{"compound": "CaAg", "space_group": "Cmcm", "system": "(001) surface, 18.3 Å film", "method": "LDA", "remark": "doubtful: it includes the strain energy of another functional's geometry", "γ_surf [J m-2]": 0.9}
{"compound": "beta-Si3N4", "space_group": "P63/m", "system": "N_i[0], 28-atom supercell", "method": "PBE", "total magnetization of the cell [μ_B]": 1, "maximum site-projected spin moment [μ_B]": 0.202}
{"compound": "scheelite-type PbMoO4", "method": "HSE06", "computed band gap Eg [eV]": 3.6}
{"compound": "CaNiZnP2", "space_group": "I-4m2", "method": "PBEsol", "mean atomic volume [Å³ per atom]": 15}
{"compound": "CoNiSi", "space_group": "Pnma", "method": "PET-OMat-S (machine-learned potential)", "formation enthalpy [eV/atom]": -0.5}
{"compound": "ordered PbTe0.5S0.5", "space_group": "R-3m", "system": "Se_S, -1.5% biaxial strain in the (0001) plane (cubic {111}), 1 in 7 substituted", "method": "PBE", "length of lattice vector a [Å]": 4.371, "lattice constant c [Å]": 22.26, "mean distance between the dopant and its 6 nearest neighbours [Å]": 3.089, "ΔV/V (per-atom volumes) [%]": 0.497}
{"compound": "Li2ZnOSe", "space_group": "P4/mmm", "system": "Pb_Li, 1 out of 16", "method": "PBE", "lattice constant c [Å]": 4.106, "mean distance between the dopant and its 2 nearest neighbours [Å]": 2.434, "ΔV/V (per-atom volumes) [%]": 7.425}
{"compound": "MoTe2", "system": "nanosheet", "method": "PBEsol", "electronic DOS in a window of about ±0.4 eV centered on the Fermi energy [states/eV per atom]": 0.308}